| compound | system | functional | remark | ΔE of reaction with adsorbates at infinite separation [eV] |
|---|---|---|---|---|
| conversion of adsorbed CH<sub>2</sub>CH(CH)O and adsorbed oxygen into adsorbed CHCH(CH)O and adsorbed OH on Ir(211) | - | RPBE//rev-vdW-DF2 | not checked against measurements | -0.15 |
| reaction Hacac* → acac* + H* on Al/Sc-terminated Al3Sc(111) | Hacac: acetylacetone (enol), acac: acetylacetonate | RPBE//rev-vdW-DF2 | not checked against measurements | -1.24 |